Computed values

initially clean asymmetric-dimer Si(100)-p(2×2) with HCl added to a coverage of 3.4 × 10¹⁴ cm⁻², recoil ejection of Cl from the surface, kick along the outward normal to the Cl atom, which has 1 Cl-Si bond to the surface and is outermost, 1.18 nm² cell at 0 K, one trajectory after a recoil of 5.032 eV by r²SCAN molecular dynamics -> normal kinetic energy of the Cl atom at 10.18 fs 4.08 eV, normal kinetic energy of the Cl atom at 22.54 fs 2.74 eV, normal kinetic energy of the Cl atom at 37.94 fs 1.65 eV, normal kinetic energy of the Cl atom at 55.54 fs 0.97 eV, normal kinetic energy of the Cl atom at 79.74 fs 0.61 eV, normal kinetic energy of the Cl atom at 108.34 fs 0.47 eV